Calculated properties

1. an extra Sb atom in hydrogenated amorphous silicon carbonitride (SiCN:H) with 39% H, charge +1, Fermi level at mid-gap, mean over cells' lowest sites: r2SCAN (remark: not checked against measurements; the glass is a bond-switching model; the glass settled further in some cells) solution energy (against bulk Sb) 2.38 eV, solution energy (against a free Sb atom) -0.17 eV
2. Ti2CN (I4_1/amd), N-site Al, chemically ordered alloy: r2SCAN (remark: not checked against measurements) solution energy (against bulk Al and N2) 8.23 eV
3. OSG (SiCOH) with a Si-CH2-Si to Si-O-Si ratio of 1:3 (Si32C16O48H32 cell), one HCl molecule, lowest-energy site in one cell, centered 3.13 Å from the nearest atom of the pristine glass, shortest contact H–O 1.82 Å: r²SCAN on r²SCAN+rVV10 geometries (remark: not checked against measurements; the glass is a bond-switching model) solution energy (from the free gas, negative if bound) -0.30 eV
4. HfN (Fm-3m), N-site Au, rich limits from the elemental reference phases or the onset of spontaneous vacancy formation, neglecting secondary compound phases: PBEsol on r²SCAN geometries (remark: not checked against measurements) solution energy (Hf-rich, Au from bulk Au) 4.54 eV, solution energy (N-rich, Au from bulk Au) 6.43 eV
5. TaSi2 (P6222), Zn on Si's site: PBEsol on r²SCAN geometries (remark: not checked against measurements) solution energy (against bulk Zn and bulk Si) 0.81 eV
6. an extra Ru atom in amorphous Ru50Ta50, relaxed from the largest voids, mean over sites: PBEsol on r²SCAN geometries (remark: not checked against measurements; a learned potential made the glass) solution energy (against bulk Ru) 0.34 eV, solution energy at the easiest hop's saddle (against bulk Ru) 1.46 eV
7. porous organosilicate glass (SiCOH) with two methyl groups to three Si (modelled as Si27C18O45H54), one CO2 molecule, at one cell's lowest site, centred 2.5 Å from the nearest atom of the undisturbed glass, closest contact C to H 2.78 Å: PBE0-D3(BJ) on r²SCAN+rVV10 geometries (remark: not checked against measurements; the glass is a bond-switching model) solution energy (from the free gas, negative if bound) -0.32 eV
8. an extra Na atom in hydrogenated amorphous silicon carbonitride (SiCN:H) with 21% H, charge +1, Fermi level at mid-gap, mean over cells' lowest sites: HSE06 on r²SCAN geometries (remark: not checked against measurements; the glass is a bond-switching model; the guest binds to a flaw of the glass in some cells; the glass settled further in some cells) solution energy (against a free Na atom) -1.67 eV
9. TiN (Fm-3m), Ti-site Co, rich limits from the elemental reference phases or the onset of spontaneous vacancy formation, neglecting secondary compound phases: optB86b-vdW on r²SCAN geometries (remark: not checked against measurements) solution energy (Ti-rich, Co from bulk Co) 3.32 eV, solution energy (N-rich, Co from bulk Co) 0.81 eV
10. RuAl (Pm-3m), Al-site Sn: optB86b-vdW on r²SCAN geometries (remark: not checked against measurements) solution energy (against bulk Sn and bulk Al) 1.27 eV
11. BPSG (Si28B6P4O75 model, Si:B:P = 14:3:2), one Kr atom, lowest-energy site in one cell, centered 3.06 Å from the nearest atom of the pristine glass, shortest contact Kr–O 3.18 Å: PBE0-D3(BJ) on r²SCAN+rVV10 geometries (remark: not checked against measurements; the glass is a bond-switching model) solution energy (from the free gas, negative if bound) -0.25 eV
12. GeS2 glass, one Ar atom, lowest-energy site in one cell, centered 3.25 Å from the nearest atom of the pristine glass, shortest contact Ar–Ge 3.40 Å: PBE0-D3(BJ) on r²SCAN+rVV10 geometries (remark: not checked against measurements; a learned potential made the glass) solution energy (from the free gas, negative if bound) -0.13 eV
13. additional molybdenum atom in an amorphous SiBCN matrix containing 8% hydrogen, in charge state +4, EF = (E_VBM + E_CBM)/2, averaged over the most favourable site per cell: PBEsol on r²SCAN geometries (remark: not checked against measurements; the glass is a bond-switching model; the guest binds to a flaw of the glass in some cells; the glass settled further in some cells; this method may prefer other sites) solution energy (against bulk Mo) 5.36 eV, solution energy (against a free Mo atom) -1.76 eV
14. WSi2 (I4/mmm), Al on W's site, rich limits set by the pure elements or spontaneous vacancies, ignoring other compounds: r2SCAN (remark: not checked against measurements; may not be converged with the cell's size) solution energy (W-rich, Al from bulk Al) 3.44 eV, solution energy (Si-rich, Al from bulk Al) 2.51 eV
15. CoSi2 (Fm-3m), Na on Co's site, rich limits set by the pure elements or spontaneous vacancies, ignoring other compounds: RPBE on r²SCAN geometries (remark: not checked against measurements) solution energy (Co-rich, Na from bulk Na) 4.84 eV, solution energy (Si-rich, Na from bulk Na) 3.60 eV
16. TiAlN2 (I4_1/amd), Ni interstitial defect, chemically ordered alloy: optB86b-vdW on r²SCAN geometries (remark: not checked against measurements) solution energy (against bulk Ni) 5.96 eV